DFT results

DFT-PBE gives Si substituting for Ga in CuPt-ordered InGaAs2 (R3m) (1 in 7) (remark: doubtful: it includes the strain energy of another functional's geometry) a ΔE_sub of 1.20 eV.
DFT-PBEsol gives a fluorine-for-oxygen substitution in Zr₄Pd₂O (Fd3̄m) (1/4 substitution) a ΔE_sub of 2.25 eV.
DFT (LDA) predicts that an antimony-for-silicon substitution (site 2 of 2) in Sn₂Si₃Ge₅ (I4̄m2) (1/9 substitution) (remark: doubtful: it includes the strain energy of another functional's geometry) has a ΔE_sub of 0.71 eV.
PET-OMat-S (machine-learned potential) gives a bismuth-for-selenium substitution in BaMgSe₂ (R3̄m) (1/14 substitution) a ΔE_sub of 3.13 eV.
PET-MAD-S 1.6 (machine-learned potential) predicts that a magnesium-for-titanium substitution in HfTiC₂ (R3̄m) (1/7 substitution) has a ΔE_sub of 3.98 eV.
rev-vdW-DF2 predicts that a tellurium-for-arsenic substitution (next to 6 Na and 3 Sr) in NaSrAs (P6̄2m) (1/9 substitution) (remark: doubtful: it includes the strain energy of another functional's geometry) has a ΔE_sub of 0.30 eV.
DFT-PBEsol gives a bismuth-for-tin substitution in SnSi₃ (P4̄m2) (1/8 substitution) a ΔE_sub of 1.04 eV.
PET-OMat-S (machine-learned potential) gives an indium-for-cadmium substitution in Li₂CdPb (Fm3̄m) (1/8 substitution) a ΔE_sub of -0.02 eV.